DFT results

In2O3 with an amorphous structure, O atom (of a hydroxyl; neighbours In at 2.11 Å (which has 6 O), In at 2.20 Å (6 O), In at 2.33 Å (6 O); H at 0.974 Å; 0.97 Å from the defect) at interstitial H (charge +1; as a hydroxyl; nearest metals In at 2.5 Å, In at 2.6 Å, In at 2.6 Å, In at 3.0 Å and In at 3.4 Å) by HSE06 ΔSCF on r2SCAN geometries (remark: a learned potential made the glass; without the cell's charged background, about 0.2 eV higher per unit of positive charge) => O 1s core-level binding energy shift relative to the O average in the defect-free film 2.40 eV
alpha-Al2O3, pair made of an O vacancy and a C atom occupying an Al lattice site (VO–CAl), total spin moment of 1 μB in the -2 charge state and 0 μB in the -3 charge state, with a metastable structure in the -2 charge state by r²SCAN (remark: it has rearranged away from the named sites; the same atoms are lower as another defect; one charge is never the lowest (negative U); a lower electronic state was found) => configuration-coordinate difference ΔQ between the q = -2 and q = -3 equilibrium geometries 7.96 amu^½ Å, largest shift in atomic position between the relaxed -2 and -3 charge states 1.15 Å
amorphous In-Ga oxide (In:Ga = 3:1), O atom (bonded to 3 In and 1 Ga; 1.95 Å from the defect) at an O vacancy (charge +2; the missing O was bonded to 3 In and 1 Ga; nearest metals In at 1.9 Å, In at 2.2 Å, Ga at 2.4 Å, In at 2.6 Å and In at 3.3 Å) by r²SCAN (remark: such values missed their lab check; a learned potential made the glass) => nuclear quadrupole coupling constant C_Q of ¹⁷O 2.88 MHz, quadrupolar asymmetry parameter ηQ 0.85
AlN (P63mc), interstitial N at the threading edge (a-type) dislocation, Burgers vector 1/3⟨11-20⟩, line along [0001], glide plane (1-100), core structure: 4 ring, one defect per 10.0 Å of line by r²SCAN (remark: not checked against measurements) => charge transition level ε(+3/+2) at the dislocation core, relative to the bulk VBM 0.65 eV, charge transition level ε(+2/+1) at the dislocation core, relative to the bulk VBM 0.67 eV, charge transition level ε(+1/0) at the dislocation core, relative to the bulk VBM 0.95 eV, charge transition level ε(0/-1) at the dislocation core, relative to the bulk VBM 1.40 eV, (+1/0) transition level above the bulk valence band maximum for the defect in bulk material 1.67 eV, (0/-1) transition level above the bulk valence band maximum for the defect in bulk material 2.13 eV
hexagonal La2O3 (P-3m1), Al on La's site next to F on O's site, charge 0, spin 1/2, on the O site with 6 La at a mean 2.73 Å, about C1 symmetry, nucleus: La with 7 O at 2.33 to 2.74 Å, 6.68 Å from the atom with the most spin by HSE (remark: the cell is far too small for this state; the isotropic part lacks core polarization) => smallest-magnitude principal value of the ¹³⁹La hyperfine tensor 20.0 MHz, middle eigenvalue of the ¹³⁹La hyperfine interaction tensor (ordered by absolute value) 20.9 MHz, lanthanum-139 principal hyperfine constant Azz (largest in magnitude) 21.2 MHz
clean wz-ZnO(10-10) surface, surface Zn atom (bonded to 3 O, and to O of the adsorbate; 0.1 Å above the adsorbate-free surface's top heavy atom) beside the adsorbed product of the step MeOH → OMe* + H* (MeOH dissociates at a bond to H), areal coverage of 0.75 per square nanometer by PBEsol ΔSCF on r2SCAN+rVV10 geometries (remark: its calibration, in a metal, may not carry over; the product may have lower forms) => Zn 2p3/2 BE (vs. E_vac of the adsorbate-free surface, one-point calibration to experiment) 1026.12 eV
dried amorphous SiO2, with strained, exposed Si and 1.4 free OH per nm², C atom (bonded to 3 H and N; one of 4 alike) of intact adsorbed Zr(NEtMe)4, coverage 0.69 per nm² by HSE06 ΔSCF on r2SCAN+rVV10 geometries (remark: not checked against measurements; one small patch, and a learned potential made the glass; the surface is metastable, as it has a lower form; at best metastable, as a reacted form is lower) => C 1s core-level shift (CLS) vs. gas-phase Zr(NEtMe)4 C bonded to 3 H and N, mean of 4 alike atoms 0.31 eV
pristine Mo(110), band of the C-H stretch of CH2 bonded to two Mo and O (the higher in wavenumber of 2 such; one mode per cell) at the reacting site after the step OMe* → H2C=O* + H* (earlier: OMe is adsorbed alone), slab model with a cell area of 1.1 nm² by rev-vdW-DF2 (remark: not checked against measurements; the product may have lower forms) => IR intensity per cell from the dynamic dipole normal to the surface 0.0 km/mol